crystal  symmetry  method  result  expt.
Pd7Rh6Th4  Im-3m, no. 229  DFT (r2SCAN)  density 12.38 g/cc; decomposition energy ΔEd (compound minus competing phases) 84 meV per atom; cohesive energy per atom 5.77 eV atom⁻¹; electronic density of states at the Fermi level N(EF) 0.80 per eV per atom  -
tin dioxide  P-31m, no. 162  r2SCAN+rVV10  density 7.09 g/cc; cohesive energy per atom 4.90 eV atom⁻¹  SnO2 (P42/mnm): cohesive energy 1381.1 kJ/mol (atomisation enthalpy at 298 K); SnO2 (cassiterite, P42/mnm): density 6.9 g/cm³ (average for mineral)
CrAgO4  Cmcm, no. 63  r2SCAN+U  density 4.38 g/cc; decomposition energy ΔEd (compound minus competing phases) 41 meV per atom  -
GaAuHf  P-6m2, no. 187  DFT (r2SCAN)  density 13.60 g/cc; cohesive energy per atom 4.78 eV atom⁻¹; electronic density of states at the Fermi level N(EF) 0.29 per eV per atom  -
Ca2SbBr  Fm-3m, no. 225  DFT (PBEsol)  density 4.28 g/cc  -
AlSe  R3m  r2SCAN+rVV10  density 3.52 g/cc; decomposition energy ΔEd (compound minus competing phases) 7 meV per atom; cohesive energy per atom 4.04 eV atom⁻¹  -
CdI2-type MgI2  P-3m1  r2SCAN+rVV10  density 4.49 g/cc; decomposition energy ΔEd (compound minus competing phases) -654 meV per atom; cohesive energy per atom 2.80 eV atom⁻¹  density 4.43 g/cm³ (observed density), cohesive energy 2.52 eV per atom (heats of formation)
V5Mg3B12  P-6m2, no. 187  DFT (r2SCAN)  density 4.09 g/cc; decomposition energy ΔEd (compound minus competing phases) 32 meV per atom; cohesive energy per atom 5.73 eV atom⁻¹; electronic density of states at the Fermi level N(EF) 0.35 per eV per atom  -
Sr2ZnBeF8  I-4  r2SCAN+rVV10  density 4.17 g/cc; decomposition energy ΔEd (compound minus competing phases) 40 meV per atom; cohesive energy per atom 5.05 eV atom⁻¹  -
Nb3S4  P63/m  DFT (PBE)  density 4.95 g/cc; decomposition energy ΔEd (compound minus competing phases) -68 meV per atom; cohesive energy per atom 5.90 eV atom⁻¹; electronic density of states at the Fermi level N(EF) 0.54 per eV per atom  -
Na7O2Cl3  I4/mmm, no. 139  DFT (r2SCAN)  density 2.09 g/cc; decomposition energy ΔEd (compound minus competing phases) 183 meV per atom; cohesive energy per atom 2.97 eV atom⁻¹  -
NiLa2O4  Immm, no. 71  r2SCAN+U  density 6.55 g/cc; decomposition energy ΔEd (compound minus competing phases) 88 meV per atom  NiLa2O4 (Fmmm): density 7.02 g/cm³ (powder, 298 K, from literature cell parameters, X-ray density)
Cu7Rh  Fm-3m, no. 225  DFT (r2SCAN)  density 9.62 g/cc; decomposition energy ΔEd (compound minus competing phases) 2 meV per atom; cohesive energy per atom 4.09 eV atom⁻¹; electronic density of states at the Fermi level N(EF) 0.46 per eV per atom  -
Ga8Ir4Mg3  Pm-3m, no. 221  DFT (r2SCAN)  density 10.07 g/cc; cohesive energy per atom 4.13 eV atom⁻¹; electronic density of states at the Fermi level N(EF) 0.362 per eV per atom  -
tetragonal tin monoxide  -  r2SCAN+rVV10  density 6.52 g/cc; decomposition energy ΔEd (compound minus competing phases) 39 meV per atom; cohesive energy per atom 4.58 eV atom⁻¹; electronic density of states at the Fermi level N(EF) 0.02 per eV per atom  density 6.45 g/cm³ (given as specific gravity), cohesive energy 833 kJ/mol (heats of formation)
CuNdSi  I4_1md, no. 109  DFT (PBEsol)  density 6.65 g/cc; electronic density of states at the Fermi level N(EF) 0.85 per eV per atom  -